compound & method & remark & result \\
\hline
H_i (intralayer) in free-standing monolayer 2H-WS$_{2}$ & rev-vdW-DF2 & the same atoms are lower as another defect; not checked against measurements & E$_{form}$ (neutral, from H$_{2}$ gas) 1.91 eV \\
O adatom on a freestanding 1T-phase PtSe$_{2}$ monolayer & r2SCAN+rVV10 & not checked against measurements & E$_{form}$ (neutral, from O$_{2}$ gas) -0.57 eV \\